Computed values

Formula & Case & Theory & Remark & Free-surface segregation energy from an interstitial site in bulk Ru (negative if bound) (solute at its most stable site on either fracture surface) [eV] \\
\hline
C at the (11-24)[1-100] symmetric tilt grain boundary of hcp Ru & one solute atom per 0.65 nm² & r2SCAN & not checked against measurements; the host has moments that may be an artifact & -1.82 \\